Computed values

1. Zr3S5Te (P31m), sheet, 2 layers: HSE06+D3 calculated VBM–CBM gap 1.47 eV
2. WN2 (tungsten nitride) (P6422), (10-11)-oriented surface, 15.8 Å thick layer: HSE06 (remark: doubtful: it includes the strain energy of another functional's geometry) E_surf 1.68 J/m2